Formula, Space group, Method, Result
Sc2PtAg, Fm-3m, r2SCAN, Im ε_inter at ħω = 0.5 eV 86; Im ε_inter at ħω = 0.75 eV 43; Im ε_inter at ħω = 1 eV 16; Im ε_inter at ħω = 1.25 eV 8.3; Im ε_inter at ħω = 1.5 eV 5.8; Im ε_inter at ħω = 2 eV 5.6
SrCaCu, #63, r2SCAN, Im ε_inter at ħω = 0.5 eV 68; Im ε_inter at ħω = 0.75 eV 31; Im ε_inter at ħω = 1 eV 21; Im ε_inter at ħω = 1.25 eV 15; Im ε_inter at ħω = 1.5 eV 12; Im ε_inter at ħω = 2 eV 6.5
Cm, Fm-3m, r2SCAN, Im ε_inter at ħω = 3 eV 12; Im ε_inter at ħω = 5 eV 6.7
Ti2FeB2, #65, r2SCAN, Im ε_inter at ħω = 0.5 eV 45; Im ε_inter at ħω = 0.75 eV 26; Im ε_inter at ħω = 1 eV 26; Im ε_inter at ħω = 1.25 eV 24; Im ε_inter at ħω = 1.5 eV 24; Im ε_inter at ħω = 2 eV 20
ordered Zn2In0.5Ga0.5, #216, r2SCAN, Im ε_inter at ħω = 0.5 eV 143; Im ε_inter at ħω = 0.75 eV 163; Im ε_inter at ħω = 1 eV 94; Im ε_inter at ħω = 1.25 eV 43; Im ε_inter at ħω = 1.5 eV 25; Im ε_inter at ħω = 2 eV 13
La8RhAg2, #12, r2SCAN, Im ε_inter at ħω = 3 eV 9.6; Im ε_inter at ħω = 5 eV 4.5
Sr3Au4In2, #12, r2SCAN, Im ε_inter at ħω = 0.5 eV 75; Im ε_inter at ħω = 0.75 eV 42; Im ε_inter at ħω = 1 eV 30; Im ε_inter at ħω = 1.25 eV 20; Im ε_inter at ħω = 1.5 eV 16; Im ε_inter at ħω = 2 eV 14
Ta4AuC2S, #187, r2SCAN, Im ε_inter at ħω = 0.5 eV 40; Im ε_inter at ħω = 0.75 eV 55; Im ε_inter at ħω = 1 eV 65; Im ε_inter at ħω = 1.25 eV 45; Im ε_inter at ħω = 1.5 eV 36; Im ε_inter at ħω = 2 eV 20
ScZrPtZn, #47, r2SCAN, Im ε_inter at ħω = 0.5 eV 57; Im ε_inter at ħω = 0.75 eV 45; Im ε_inter at ħω = 1 eV 34; Im ε_inter at ħω = 1.25 eV 26; Im ε_inter at ħω = 1.5 eV 24; Im ε_inter at ħω = 2 eV 15
YZnIn, #44, r2SCAN, Im ε_inter at ħω = 0.5 eV 31; Im ε_inter at ħω = 0.75 eV 23; Im ε_inter at ħω = 1 eV 37; Im ε_inter at ħω = 1.25 eV 30; Im ε_inter at ħω = 1.5 eV 28; Im ε_inter at ħω = 2 eV 17
ordered Ba0.5Sr0.5Sb, #8, r2SCAN+rVV10, Im ε_inter at ħω = 0.5 eV 1.2; Im ε_inter at ħω = 0.75 eV 1.8; Im ε_inter at ħω = 1 eV 5.8; Im ε_inter at ħω = 1.25 eV 6.1; Im ε_inter at ħω = 1.5 eV 4.9; Im ε_inter at ħω = 2 eV 6.9
Mg4PtAu2, #166, r2SCAN, Im ε_inter at ħω = 3 eV 7.8; Im ε_inter at ħω = 5 eV 3.1
HfTi2, Cmcm, r2SCAN, Im ε_inter at ħω = 3 eV 16; Im ε_inter at ħω = 5 eV 7.0
NbS4I, #15, r2SCAN+rVV10, Im ε_inter at ħω = 0.5 eV 9.0; Im ε_inter at ħω = 0.75 eV 1.6; Im ε_inter at ħω = 1 eV 0.64; Im ε_inter at ħω = 1.25 eV 0.93; Im ε_inter at ħω = 1.5 eV 1.1; Im ε_inter at ħω = 2 eV 1.5
SrY2Ga6, #191, r2SCAN, Im ε_inter at ħω = 0.5 eV 29; Im ε_inter at ħω = 0.75 eV 17; Im ε_inter at ħω = 1 eV 18; Im ε_inter at ħω = 1.25 eV 14; Im ε_inter at ħω = 1.5 eV 15; Im ε_inter at ħω = 2 eV 15
Zr5Sb3O, #193, r2SCAN, Im ε_inter at ħω = 0.5 eV 64; Im ε_inter at ħω = 0.75 eV 44; Im ε_inter at ħω = 1 eV 40; Im ε_inter at ħω = 1.25 eV 34; Im ε_inter at ħω = 1.5 eV 32; Im ε_inter at ħω = 2 eV 18
Ca3Zn3Ga2, #63, r2SCAN, Im ε_inter at ħω = 0.5 eV 62; Im ε_inter at ħω = 0.75 eV 42; Im ε_inter at ħω = 1 eV 31; Im ε_inter at ħω = 1.25 eV 26; Im ε_inter at ħω = 1.5 eV 24; Im ε_inter at ħω = 2 eV 17
Y3Mg3Rh2Pt, #189, r2SCAN, Im ε_inter at ħω = 0.5 eV 62; Im ε_inter at ħω = 0.75 eV 49; Im ε_inter at ħω = 1 eV 42; Im ε_inter at ħω = 1.25 eV 42; Im ε_inter at ħω = 1.5 eV 24; Im ε_inter at ħω = 2 eV 17
Y4Rh2Ag, #166, r2SCAN, Im ε_inter at ħω = 3 eV 10; Im ε_inter at ħω = 5 eV 8.4
Sc4RhPd5, #12, r2SCAN, Im ε_inter at ħω = 3 eV 11; Im ε_inter at ħω = 5 eV 12
Mg3Rh4Al, #123, r2SCAN, Im ε_inter at ħω = 0.5 eV 34; Im ε_inter at ħω = 0.75 eV 28; Im ε_inter at ħω = 1 eV 15; Im ε_inter at ħω = 1.25 eV 12; Im ε_inter at ħω = 1.5 eV 13; Im ε_inter at ħω = 2 eV 12
La6Ag5Au, Cmmm, r2SCAN, Im ε_inter at ħω = 0.5 eV 36; Im ε_inter at ħω = 0.75 eV 28; Im ε_inter at ħω = 1 eV 22; Im ε_inter at ħω = 1.25 eV 18; Im ε_inter at ħω = 1.5 eV 15; Im ε_inter at ħω = 2 eV 13
Sr2SnGe2, #127, r2SCAN, Im ε_inter at ħω = 3 eV 7.5; Im ε_inter at ħω = 5 eV 5.9
Fe7Zn, #139, r2SCAN, Im ε_inter at ħω = 0.5 eV 94; Im ε_inter at ħω = 0.75 eV 56; Im ε_inter at ħω = 1 eV 39; Im ε_inter at ħω = 1.25 eV 23; Im ε_inter at ħω = 1.5 eV 18; Im ε_inter at ħω = 2 eV 16
SrRuSi, P4/nmm, r2SCAN, Im ε_inter at ħω = 0.5 eV 36; Im ε_inter at ħω = 0.75 eV 35; Im ε_inter at ħω = 1 eV 35; Im ε_inter at ħω = 1.25 eV 19; Im ε_inter at ħω = 1.5 eV 9.0; Im ε_inter at ħω = 2 eV 7.3
α-ZrSi, Pnma, r2SCAN, Im ε_inter at ħω = 0.5 eV 60; Im ε_inter at ħω = 0.75 eV 46; Im ε_inter at ħω = 1 eV 38; Im ε_inter at ħω = 1.25 eV 31; Im ε_inter at ħω = 1.5 eV 26; Im ε_inter at ħω = 2 eV 18
Nb3AsTe3, #176, r2SCAN, Im ε_inter at ħω = 3 eV 11; Im ε_inter at ħω = 5 eV 11
BaIrAl2, #166, r2SCAN, Im ε_inter at ħω = 0.5 eV 12; Im ε_inter at ħω = 0.75 eV 14; Im ε_inter at ħω = 1 eV 12; Im ε_inter at ħω = 1.25 eV 20; Im ε_inter at ħω = 1.5 eV 13; Im ε_inter at ħω = 2 eV 10
Ni12SiB5, Immm, r2SCAN, Im ε_inter at ħω = 0.5 eV 122; Im ε_inter at ħω = 0.75 eV 77; Im ε_inter at ħω = 1 eV 45; Im ε_inter at ħω = 1.25 eV 32; Im ε_inter at ħω = 1.5 eV 26; Im ε_inter at ħω = 2 eV 20
Sr2RhPd3Sn4, #115, r2SCAN, Im ε_inter at ħω = 3 eV 5.3; Im ε_inter at ħω = 5 eV 6.6
Sc5NiPd2, Pbam, r2SCAN, Im ε_inter at ħω = 0.5 eV 65; Im ε_inter at ħω = 0.75 eV 41; Im ε_inter at ħω = 1 eV 36; Im ε_inter at ħω = 1.25 eV 31; Im ε_inter at ħω = 1.5 eV 22; Im ε_inter at ħω = 2 eV 14
Ca3Cu2Zn4, #12, r2SCAN, Im ε_inter at ħω = 0.5 eV 101; Im ε_inter at ħω = 0.75 eV 48; Im ε_inter at ħω = 1 eV 27; Im ε_inter at ħω = 1.25 eV 21; Im ε_inter at ħω = 1.5 eV 19; Im ε_inter at ħω = 2 eV 11